With r2SCAN+rVV10, we obtain for tetragonal (P42/nmc) Hf0.5Zr0.5O2 (clamped to the polar phase's (101) plane at -2% biaxial strain, in its own lowest orientation, one quasi-random Hf16Zr16O64 cell) (remark: this method missed its lab check) an average low-frequency dielectric constant at constant strain of 42.5, a static permittivity normal to the film at fixed strain, with its fourfold axis at about 45° to the film's normal of 43.7, a smallest eigenvalue of the static ε$_{r}$ tensor at zero strain change of 17.2, an intermediate principal value of the clamped static dielectric tensor of 47.9 and a highest principal component of the static clamped-strain permittivity of 62.4.